We ran BEEF-vdW on Ga-site Pb in GaCo2Y2 [C2/m] (1 in 6) (remark: doubtful) and found that its total spin moment ms of the cell is 6.14 μB. When Cu-site Co in 2H-AlCuO2 (1 in 8) is calculated with r2SCAN+rVV10, the total spin moment ms of the cell is 2 μB and the maximum local spin moment is 1.913 μB.